Simulation summary

crystal  system  method  remark  result
H_i in a-In-Ga-Zn-O (In:Ga:Zn = 1:2:1)  171-atom supercell, sample 7  HISS  a learned potential made the glass; the activation energy is too high, to judge by measurements  effective long-range hopping barrier with the deepest site as energy zero, charge +1 1.33 eV
V_O in a-In-Ga-Zn-O (In:Ga:Zn = 3:1:1)  168-atom supercell, sample 3  DD-PBE0  a learned potential made the glass; not checked against measurements; the highest saddle's energy is only estimated  effective long-range hopping barrier with the deepest site as energy zero, charge +2 1.51 eV
hydrogen interstitial (H_i) in low-density amorphous InGaZnO4, density 4.75 g/cc  168-atom supercell, sample 7  DFT-HSE06  a learned potential made the glass; the activation energy is too high, to judge by measurements  effective long-range hopping barrier with the deepest site as energy zero, charge +1 1.69 eV
H_i in a-In-Zn-O (In:Zn = 1:1)  162-atom supercell, sample 2  HISS  a learned potential made the glass; the activation energy is too high, to judge by measurements  effective long-range hopping barrier with the deepest site as energy zero, charge +1 1.43 eV
H_i in a-In-Ga-O (In:Ga = 2:1)  180-atom supercell, sample 1  DD-PBE0  a learned potential made the glass; the activation energy is too high, to judge by measurements  effective long-range hopping barrier with the deepest site as energy zero, charge +1 1.33 eV
V_O in a-In-Ga-O (In:Ga = 1:5)  180-atom supercell, sample 6  DFT-r2SCAN  a learned potential made the glass; not checked against measurements; corrected for the glass's own relaxation  effective long-range hopping barrier with the deepest site as energy zero, charge +2 1.95 eV
V_O in a-In-Ga-Zn-O (In:Ga:Zn = 2:3:1)  174-atom supercell, sample 4  DFT-HSE06  a learned potential made the glass; not checked against measurements; corrected for the glass's own relaxation  effective long-range hopping barrier with the deepest site as energy zero, charge +2 1.25 eV
V_O in a-In-Ga-Zn-O (In:Ga:Zn = 1:4:1)  174-atom supercell, sample 2  HSE06 (relaxed in HSE06)  a learned potential made the glass; not checked against measurements  effective long-range hopping barrier with the deepest site as energy zero, charge +2 1.27 eV
H_i in a-In-Ga-Zn-O (In:Ga:Zn = 1:1:2)  162-atom supercell, sample 5  HISS  a learned potential made the glass; the activation energy is too high, to judge by measurements  effective long-range hopping barrier with the deepest site as energy zero, charge +1 1.32 eV
H_i in a-Ga-Zn-O (Ga:Zn = 1:5)  150-atom supercell, sample 3  DD-PBE0  a learned potential made the glass; the activation energy is too high, to judge by measurements  effective long-range hopping barrier with the deepest site as energy zero, charge +1 1.07 eV
V_O in a-In-Ga-O (In:Ga = 1:2)  180-atom supercell, sample 3  HSE06 (relaxed in HSE06)  a learned potential made the glass; not checked against measurements  effective long-range hopping barrier with the deepest site as energy zero, charge +2 1.14 eV
H_i in a-In-Ga-Zn-O (In:Ga:Zn = 1:1:4)  156-atom supercell, sample 6  DD-PBE0  a learned potential made the glass; the activation energy is too high, to judge by measurements  effective long-range hopping barrier with the deepest site as energy zero, charge +1 1.27 eV
V_O in a-In-Ga-Zn-O (In:Ga:Zn = 1:3:6)  154-atom supercell, sample 7  DFT-r2SCAN  a learned potential made the glass; not checked against measurements  effective long-range hopping barrier with the deepest site as energy zero, charge +2 1.86 eV
H_i in a-In-Zn-O (In:Zn = 1:2)  mean across samples  DD-PBE0  a learned potential made the glass; the activation energy is too high, to judge by measurements  effective long-range hopping barrier with the deepest site as energy zero, charge +1 1.35 eV
an O vacancy in amorphous In-Ga-Zn oxide (In:Ga:Zn = 10:1:1)  mean over samples  DFT-HSE06  a learned potential made the glass; not checked against measurements  effective long-range hopping barrier with the deepest site as energy zero, charge +2 1.29 eV
V_O in a-In-Ga-Zn-O (In:Ga:Zn = 2:1:2)  161-atom supercell, sample 5  DFT-r2SCAN  a learned potential made the glass; not checked against measurements; corrected for the glass's own relaxation  effective long-range hopping barrier with the deepest site as energy zero, charge +2 1.52 eV
an O vacancy in amorphous In-Ga-Zn oxide (In:Ga:Zn = 1:3:2)  168-atom sample no. 4  DD-PBE0  a learned potential made the glass; not checked against measurements; corrected for the glass's own relaxation  effective long-range hopping barrier with the deepest site as energy zero, charge +2 1.67 eV
V_O in a-In-Zn-O (In:Zn = 5:1)  174-atom supercell, sample 2  HISS  a learned potential made the glass; not checked against measurements  effective long-range hopping barrier with the deepest site as energy zero, charge +2 0.88 eV
V_O in a-In-Ga-O (In:Ga = 3:1)  180-atom supercell, sample 6  DD-PBE0  a learned potential made the glass; not checked against measurements; corrected for the glass's own relaxation  effective long-range hopping barrier with the deepest site as energy zero, charge +2 1.30 eV
H_i in a-In-Ga-Zn-O (In:Ga:Zn = 3:1:2)  168-atom supercell, sample 6  DFT-HSE06  a learned potential made the glass; the activation energy is too high, to judge by measurements; the highest saddle's energy is only estimated; corrected for the glass's own relaxation  effective long-range hopping barrier with the deepest site as energy zero, charge +1 1.11 eV
H_i in a-In-Ga-Zn-O (In:Ga:Zn = 4:2:3)  168-atom supercell, sample 2  DFT-r2SCAN  a learned potential made the glass; the activation energy is too high, to judge by measurements  effective long-range hopping barrier with the deepest site as energy zero, charge +1 1.49 eV
V_O in a-In-Ga-Zn-O (In:Ga:Zn = 3:2:1)  174-atom supercell, sample 7  DD-PBE0  a learned potential made the glass; not checked against measurements  effective long-range hopping barrier with the deepest site as energy zero, charge +2 1.19 eV
H_i in a-In-Ga-Zn-O (In:Ga:Zn = 4:1:1)  174-atom supercell, sample 3  DFT-r2SCAN  a learned potential made the glass; the activation energy is too high, to judge by measurements  effective long-range hopping barrier with the deepest site as energy zero, charge +1 1.34 eV
O-vacancy defect in amorphous Ga2O3  180-atom supercell, sample 4  DFT-HSE06  a learned potential made the glass; not checked against measurements; corrected for the glass's own relaxation; a lower path may be missing  effective long-range hopping barrier with the deepest site as energy zero, charge +2 1.62 eV